Within HSE06, Si on C's site near the interface of nitrided SiO2 on the polar faces of 4H-SiC (0.7 Å into the 4H-SiC from interface 1, the Si face, (0001), of 4H-SiC against nitrided SiO2, at a site bonded to 4 Si) (remark: one site in one model; includes a wider rearrangement of the stack; this method missed its lab check) is found to have a U_eff (q = +1) of 1.33 eV.
V_Ga near the interface of SiO₂ on polar GaN surfaces (interface 1: Ga-polar GaN(0001) against SiO₂, site 5.9 Å into GaN with 4 N neighbours) was studied in r2SCAN (remark: one site in one model; the defect moves or rebonds away from this site; not converged with the cell's size; an unsure charge correction; a broken-symmetry spin state; the same calculation in HSE06 missed its lab check), where its U_eff (q = +2) equals -0.25 eV.
Within r2SCAN, interstitial O near the interfaces of the HfO₂/SiO₂/Si(001) structure (0.9 Å into the amorphous HfO2 from interface 2, the first interface of SiO2 with HfO2, bonded to 1 Hf + 1 O + 1 Si at charge 0, bonded to 1 Hf + 2 Si at charge -2) (remark: one site in one model; includes a wider rearrangement of the stack; the defect moves or rebonds away from this site; not converged with the cell's size; its depth differs with its charge; the same calculation in HSE06 missed its lab check) is found to have a U_eff (q = -1) of -1.08 eV.
Within TASK, interstitial H near the a-Al₂O₃/a-SiO₂ interface (0.7 Å from interface 1 in a-SiO₂, bonded to 1 O for q = +1 and to 2 Al for q = -1) (remark: one site in one model; its depth differs with its charge; the same calculation in HSE06 missed its lab check) is found to have a U_eff (q = 0) of -3.36 eV.
an O vacancy near the interface of Al2SiO5 on GaN(0001) (4.8 Å into the amorphous Al2SiO5 from interface 2, the N face, (000-1), of GaN against Al2SiO5, at a site bonded to 3 Al) was studied in r2SCAN (remark: one site in one model; includes a wider rearrangement of the stack; not converged with the cell's size; a lower structure may be missing; the same calculation in HSE06 missed its lab check), where its U_eff (q = +1) equals -2.00 eV.
Within TASK, an H interstitial near the interface of pseudomorphic Al₀.₅Ga₀.₅N with GaN(0001) (6.3 Å deep on the Al₀.₅Ga₀.₅N side of interface 1 with Ga-polar (0001) GaN, q = +1: 1 Ga + 1 N neighbours, q = -1: 2 Al + 1 Ga neighbours) (remark: one site in one model; the H stays a proton, with its electrons on the stack's own atoms; its depth differs with its charge; the same calculation in HSE06 missed its lab check) is found to have a U_eff (q = 0) of -2.26 eV.
Zn_Si close to the interface of the a-SiO₂/a-InGaZnO₄ heterostructure, model no. 2 (site in the amorphous SiO₂ film, 1.6 Å off interface 2, CN = 4 (O)) was studied in HISS (remark: one site in one model; includes a wider rearrangement of the stack; not converged with the cell's size; the same calculation in HSE06 missed its lab check), where its U_eff (q = -1) equals -0.34 eV.
interstitial O near the interfaces of the ZrO₂/SiO₂/Si(001) structure (within the amorphous SiO₂ layer, 0.9 Å from its boundary with the upper (001) face of Si (interface 1), q = +1: bound to 2 Si, q = -2: bound to 2 Si) was studied in HISS (remark: one site in one model; its rebonding leaves an atom further out short of a bond; the defect moves or rebonds away from this site; not converged with the cell's size; the same calculation in HSE06 missed its lab check), where its U_eff (q = 0) equals 0.63 eV.
a near-interface V_Ga at the Al₂O₃/In₀.₅Ga₀.₅As(001) interface, As-terminated (2.4 Å from interface 1 toward the In₀.₅Ga₀.₅As bulk, top As-terminated (001) In₀.₅Ga₀.₅As/Al₂O₃ boundary, bonds to 4 As) was studied in TASK (remark: one site in one model; includes a wider rearrangement of the stack; the carrier is trapped on other atoms nearby; not converged with the cell's size; the same calculation in HSE06 missed its lab check), where its U_eff (q = -2) equals -0.13 eV.
Within TASK, an Al vacancy near the interface of Al2O3 on Al0.25Ga0.75N(0001) (0.8 Å into the Al0.25Ga0.75N from interface 1, the Ga face, (0001), of Al0.25Ga0.75N against Al2O3, at a site bonded to 3 N + 1 O) (remark: one site in one model; includes a wider rearrangement of the stack; not converged with the cell's size; a broken-symmetry spin state; the same calculation in HSE06 missed its lab check) is found to have a U_eff (q = +1) of 0.90 eV and a U_eff (q = 0) of -1.57 eV.
Within HSE06, near-interfacial V_O in an amorphous HfO₂/Al₂O₃ bilayer, both layers amorphous (distance to interface 1 = 0.9 Å, in a-Al₂O₃, nearest neighbors 2 × Al, 1 × Hf) (remark: one site in one model; a lower structure may be missing; this method missed its lab check) is found to have a U_eff (q = +1) of -0.60 eV.
Within HSE06, a Si vacancy near the interface of Si2N2O on Si(001) (3.5 Å into the Si from interface 2, at a site bonded to 4 Si) (remark: one site in one model; a nearby site is lower; a lower state of another sort isn't counted; includes a wider rearrangement of the stack; its rebonding leaves an atom further out short of a bond; not converged with the cell's size; this method missed its lab check) is found to have a U_eff (q = +1) of 0.79 eV.